Simulation summary

Within HSE06-D3//r2SCAN+rVV10, BuNH2 adsorbed on α-cristobalite SiO2(101) with 4.9 single silanols per nm² (coverage 0.61 per nm², intact) (remark: the same calculation in r2SCAN+rVV10 missed its lab check) is found to have an adsorption energy E$_{ads}$ (negative = exothermic) of -1.04 eV. Within RPBE-D3//r2SCAN+rVV10, trimethyl(pyrrolidino)silane adsorbed on Si(100)-(2×1), with one H on each dimer atom (intact molecule, surface coverage 0.85 nm^-2) (remark: not checked against measurements) is found to have an adsorption energy E$_{ads}$ (negative = exothermic) of -0.51 eV. cyclo-C(CH$_{2}$CH$_{3}$)CH$_{2}$CH$_{2}$CH$_{2}$CH$_{2}$CH_ads at the Ru(10$\bar{1}$1) surface was studied in r2SCAN+rVV10//rev-vdW-DF2 (remark: the same calculation in rev-vdW-DF2 missed its lab check), where its E$_{ads}$ (negative if bound) equals -2.01 eV and its ΔE$_{form}$ (ref. CH$_{4}$(g) and H$_{2}$(g)) equals 5.18 eV. SiH2(NHtBu)2 adsorbed on amorphous Al2O3 with 7.2 F per nm² (intact molecule, surface coverage 0.45 nm^-2) was studied in rev-vdW-DF2//r2SCAN+rVV10 (remark: not checked against measurements; one small patch, and a learned potential made the glass; the surface is metastable, as it has a lower form; a bond of the surface opens), where its adsorption energy E$_{ads}$ (negative = exothermic) equals -1.86 eV.